Calculated properties

gallium nitride, Al–Zn complex (Al_Ga–Zn_Ga), charge 0, spin 1/2, about C1 symmetry, nucleus: Ga with 4 N at 1.93 to 1.96 Å, 1.95 Å from the atom with the most spin, the 3rd highest in isotropic coupling's size of 3 such by DD-PBE0 on HSE06 geometries (remark: the isotropic part lacks core polarization) -> isotropic ⁶⁹Ga hyperfine coupling a -80.7 MHz, axial ⁶⁹Ga hyperfine coupling b (A∥ = a + 2b) 1.64 MHz
monoclinic gallium oxide, oxygen divacancy (V_O–V_O), charge +1, spin 1/2, on the O site with 3 Ga at a mean 1.91 Å and the O site with 3 Ga at a mean 1.87 Å, about C1 symmetry, nucleus: Ga with 5 O at 1.91 to 2.04 Å, 3.34 Å from the atom with the most spin by DD-PBE0 on HSE06 geometries (remark: this charge is never the stable one; the isotropic part lacks core polarization) -> isotropic ⁶⁹Ga hyperfine coupling a 232 MHz, axial ⁶⁹Ga hyperfine coupling b (A∥ = a + 2b) 13.6 MHz